Simulation summary

crystal	symmetry	system	theory	result
Rb2AgTlF6	C2/m	-2% uniaxial strain along [100]	HSE	a-axis length 10.88 Å; lattice parameter b 6.396 Å; c-axis lattice parameter 6.497 Å; volumetric mass density 5.315 g/cc; mean nearest-neighbor separation 2.325 Å; smallest first-neighbour distance of fluorine 2.169 Å
ordered Mg₀.₅Cd₀.₅Te	Pmc2₁	-	HSE	a-axis length 4.609 Å; lattice parameter b 7.957 Å; c-axis lattice parameter 7.529 Å; volumetric mass density 4.714 g/cc; mean nearest-neighbor separation 2.806 Å
MoNb₂O₈	Cmm2	+2% biaxial strain in the (001) plane	HSE	a-axis length 3.834 Å; lattice parameter b 20.89 Å; c-axis lattice parameter 3.920 Å; volumetric mass density 4.334 g/cc; mean nearest-neighbor separation 1.844 Å; smallest first-neighbour distance of oxygen 1.693 Å
Ag₃Cd	Pm3̄m	-	r²SCAN	a-axis length 4.160 Å; volumetric mass density 10.05 g/cc; mean nearest-neighbor separation 2.942 Å; minimum nearest-neighbour distance for Ag 2.942 Å